DFT results

r2SCAN+rVV10 predicts that initially bare Al(110), after adsorbing 6.7 H per nm² (0.90 nm² cell) (remark: a rebuilt layer, which a real surface needn't reach; from a provisional projection) has a mean H-Al ICOHP for added H bonded to 2 Al of -3.21 eV and a mean ICOBI per H–Al bond, added H with 2 Al neighbours of 0.41.